bare α-Al2O3 (0001) substrate, surface Al atom (bonded to 3 O, and to N of the adsorbate; 0.4 Å above the adsorbate-free surface's top heavy atom) beside reacted SiH3(NiPr2) (split into C6H16NSi (on Al and O) and H (on Al)), θ = 0.73 nm⁻² | HSE06 ΔSCF on r2SCAN+rVV10 geometries (remark: its lab check passed, but had no case like this; its calibration, in a metal, may not carry over; other products may be lower) | Al 2p3/2 BE (vs. E_vac of the adsorbate-free surface, one-point calibration to experiment): 78.91 eV
InGaZnO4 [P2/m], Hf on In's site next to Zn on Ga's site, Ga and Zn ordered in rows, charge 0, on the In site with 6 O at 2.17 to 2.23 Å | DFT (r2SCAN) | avg. Bader charge (2 O sites, 1.3 Å from defect center): -1.31 e | Q_Zn (Bader, single atom at r = 1.6 Å from the defect centre): 1.34 e | avg. Bader charge (2 O sites, 2.8 Å from defect center): -1.31 e | avg. Bader charge (2 Zn sites, 2.9 Å from defect center): 1.33 e | avg. Bader charge (2 O sites, 3.0 Å from defect center): -1.29 e | avg. Bader charge (2 O sites, 3.1 Å from defect center): -1.31 e
elementary step Al(Me-AMD)I* → Al(Me-AMD)* + I* over the Al–Co-terminated (110) surface of CoAl, Me-amd: N,N'-dimethylacetamidinate | rev-vdW-DF2 (remark: this method missed its lab check; a bond is so stretched that an adsorbate may be little more than its pieces) | forward activation barrier from the adsorbed reactant: 0.17 eV
h-BN-like GaN with 18.8% Ti and 6.25% compensating vacancies on the cation sublattice, constrained to be planar, zero pressure, one Ga36Ti9N48 SQS | DFT (LDA) (remark: not checked against measurements) | energy difference from the wurtzite phase, E − E_wurtzite: 260.6 meV per formula unit
amorphous HfO2 with 6.7 OH/nm², reaction [C4H9O3P]H* + Ru(EtCp)2 → [C4H9O3P]Ru(EtCp)* + EtCpH (Ru(EtCp)2 = bis(ethylcyclopentadienyl)ruthenium) at a full inhibitor layer of butylphosphonic acid (bound by BuPO3H2 + OH* → PC4H10O3* + H2O; 3.3 per nm²), less one molecule per cell,, surface cell area 1.19 nm² | optB88-vdW//r2SCAN+rVV10 (remark: not checked against measurements; from a constrained structure, not a true saddle; one patch of a glass that a learned potential made) | transition-state energy relative to the separated reactants: 1.18 eV | surface reaction barrier starting from the adsorbed state: 2.73 eV
gas-phase SiH2Cl2 activation by PtCl2(CO)2 through oxidative addition to yield Pt(SiH2Cl)Cl3(CO)2 | ωB97X-D3(BJ) | Pt Hirshfeld charge (first reactant): 0.33 e | internuclear distance of the reacting Si–Cl bond in the second reactant: 2.04 Å | MBO of the reacting Si–Cl bond in reactant 2: 1.18 | q_Hirshfeld(Si) in reactant 2: 0.35 e
gallium arsenide (GaAs), Hf_Ga defect | DFT (r2SCAN) | no. of unpaired e⁻ (charge +1): 0.0 | no. of unpaired e⁻ (charge 0): 1 | local magnetic moment on the Hf atom in charge state 0, within its PAW sphere: 0.46 μ_B
CH3CH* dissociation to CH3C* + H* at the (10-11) surface of ruthenium | harmonic transition-state theory on r2SCAN+rVV10//rev-vdW-DF2 (remark: the same calculation in rev-vdW-DF2 missed its lab check on barriers) | log10 k_fwd (s⁻¹) at 200 °C: 13.0 | log10 k_fwd (s⁻¹) at 300 °C: 13.1 | log10 k_fwd (s⁻¹) at 400 °C: 13.1 | log10 of the reverse rate constant in s⁻¹ at 300 °C, per site at unit coverages: 3.2
atomistic model 3 of SiO2 on the (001) surface of silicon, O atom (bonded to 2 Si at 1.62 to 1.63 Å with an angle of 148°; 3.0 Å from the defect's centre; 1.1 Å into the amorphous SiO2 from the interface) at a Si dangling bond (backed by three Si, a model of the Pb1 centre) with added F (charge 0; 0.2 Å into the Si from the interface) in a stack | HSE06 ΔSCF (remark: atoms' shifts narrowly missed their lab check; one small model of the interface) | XPS binding-energy shift of O 1s from the same atom's defect-free value: -0.09 eV
SiBr4 on Si-terminated tetragonal WSi2(112) | detailed balance with unit sticking on r2SCAN+rVV10//rev-vdW-DF2 (remark: the same calculation in rev-vdW-DF2 missed its lab check on binding energies) | log10 of the desorption rate constant in s⁻¹ at 200 °C: 11.5 | log10 of the desorption rate constant in s⁻¹ at 300 °C: 12.3 | log10 of the desorption rate constant in s⁻¹ at 400 °C: 12.8
H transfer from adsorbed CH3O to the Si/Ti-terminated C54-TiSi2(131) surface (unit cell with a < b < c) to give HCHO* and H* | rev-vdW-DF2 (remark: the surface itself rearranges; the barrier may be too low, as DFT didn't follow the whole path) | d(C–H) at the transition state for the bond being cleaved: 1.75 Å | magnitude of the imaginary frequency at the transition state in the rigid-slab approximation: 581 cm⁻¹ | q_Bader(ads) at the TS: -1.09 e | ZPE difference between transition state and initial state: -0.17 eV
amorphous SiO2 with 4.1 OH/nm², reaction OH* + CF3COOH → O2CCF3* + H2O, surface cell area 1.45 nm² | r2SCAN+rVV10 (remark: one patch of a glass that a learned potential made; the slab has a lower form) | product-state length of the newly formed Si–O bond: 1.67 Å
crystalline SiGe (F-43m) containing 6.25 Ga_Si impurities per hundred Si sites (1.5×10²¹ cm⁻³), long-range-ordered alloy, regularly spaced neutral dopants, constrained to the pristine r2SCAN cell, no SO coupling | HSE06 on r2SCAN geometries (remark: this method missed its lab check) | m_opt (pristine host, rigid-band model, equal hole density): 0.349 m_e | unscreened Drude plasma frequency of the pure host with equivalent rigid-band hole doping: 2.41 eV
amorphous Ga-Zn oxide (Ga:Zn = 1:2), O atom (bonded to 1 Ga and 3 Zn at 1.92 to 2.39 Å), defect-free, quenched sample 1 | DFT (r2SCAN) (remark: such values missed their lab check; a learned potential made the glass) | ¹⁷O quadrupole coupling C_Q (eQV_zz/h): -3.01 MHz | asymmetry ηQ of the quadrupole coupling tensor: 0.59
reaction of the silicon oxynitride model cluster Si(OSiH3)2(OH)-NHSiH3 with aqueous HF2⁻ to break the Si–N bond, 3 extra explicit H2O, [etchant] = 1 M, associative pathway | ωB97M-V/SMD//B3LYP-D4 (remark: this method missed its lab check; a lower path may exist; ωB97M-V's Si-N barriers are far below those from measured etch rates) | gas-phase electronic term ΔE‡_gas of the Gibbs energy of activation at 25 °C: -86.3 kJ/mol | solvation contribution to the Gibbs free energy of activation (implicit solvent, 25 °C): 72.3 kJ/mol | zero-point correction to the Gibbs free energy barrier at 25 °C: 11.7 kJ/mol | thermal enthalpy term ΔH‡_therm of the Gibbs energy of activation at 25 °C: -1.3 kJ/mol | contribution of the entropy of activation to ΔG‡ at 25 °C (−TΔS‡): 59.0 kJ/mol
I loss from cyclic CH(SiI2)CHCHCHCH* to cyclic CH(SiI)CHCHCHCH* and adsorbed I on Si-terminated TaSi2(10-12) | rev-vdW-DF2 (remark: this method missed its lab check; the surface itself rearranges) | forward activation barrier from the adsorbed reactant: 0.22 eV